Fe4 Si2 Zr1 (001) surface (space group P4_2/mnm), film 3.7 angstroms in thickness; PBEsol+SOC; work function: 4.72 eV
Co1 Ti3 (space group Imm2); HSE06 hybrid DFT; density of states within about 0.2 eV of the Fermi level: 0.722 states/eV per atom; mean Fermi velocity: 2.050 10⁵ m/s
Co2 Ge3 O8 (space group C2/m), Sb dopant on a Ge site (site 2 of 2), 1-in-6 replacement; HSE06 hybrid DFT (remark: doubtful: the moment doesn't fit the electron count, so bands are partly filled on this k-mesh); theoretical widest gap near the Fermi level: 2.387 eV; theoretical gap between filled and empty levels: 0.000 eV; net spin moment of the cell: 11.25 μB; largest spin moment on one atom: 2.704 μB
Ba3EuTi4O10 (space group I4/mmm); HSE06 hybrid DFT (remark: doubtful: it includes the strain energy of another functional's geometry); energy of formation: -2.95 eV/atom
C15 NbCr2, Pb dopant on a Nb site, 1-in-8 replacement; DFT (PBEsol); density of states within about 0.4 eV of the Fermi level: 0.995 states/eV per atom
strontium tungsten oxide (110) surface (space group Cmc2_1), film 11.2 angstroms in thickness; HSE06 hybrid DFT; theoretical smallest direct gap: 4.759 eV
HfPdZn2 (space group F-43m); DFT-LDA (remark: doubtful: it includes the strain energy of another functional's geometry); energy of formation: -0.43 eV/atom
ScVO4 (space group C2/c), Y substituting for Sc, 1 in 4; r2SCAN meta-GGA; lattice constant a: 6.938 Å; lattice constant b: 10.78 Å; lattice constant c: 4.905 Å; mean distance from the doped site to its 8 nearest neighbours: 2.328 Å; change in volume per atom: 3.129 %
Mo1 Zn2 Zr3 (space group Cmmm); DFT (PBEsol); transverse speed of sound in a polycrystal: 2.312 km/s; elastic Debye temperature: 295.6 K
In3Ga2AsSb4 (space group C2), Si substituting for Ga (site 2 of 2), 1 in 6; DFT (PBEsol) (remark: doubtful); substitution energy: 1.08 eV
As4 Ca2 Mg1 Pd3 (space group P-4m2), Au dopant on a Pd site (4-fold site), 1-in-12 replacement; HSE06 hybrid DFT; substitution energy: 0.65 eV
Al2Se3 (space group P3m1), sheet, 2 layers; DFT-LDA (remark: doubtful: the gap is so narrow that the bands may be crossed or inverted); theoretical smallest direct gap: 0.539 eV; vs experiment: bulk Al2Se3 (defect wurtzite, P63mc): band gap = 3.1 eV (300 K)
ordered Rb0.5Na0.5HgBr3 (11-20) surface (space group R-3), film 3.6 angstroms in thickness; DFT (PBEsol); mean distance to the nearest neighbour: 2.632 Å; distance between the film's outermost nuclei: 2.580 Å; shortest distance between two atoms: 2.461 Å
N2 Sc1 Y1 (10-10) surface (space group R-3m), film 4.8 angstroms in thickness; r2SCAN meta-GGA; surface energy: 3.07 J/m2
ordered Hf0.5Ti0.5Ni (010) surface (space group P2_1/m), film 9.9 angstroms in thickness; HISS; work function: 4.06 eV
MgVO2 (space group I41/amd); r2SCAN+SOC; largest spin moment on one atom: 2.512 μB; largest orbital moment on one atom, in size: 0.023 μB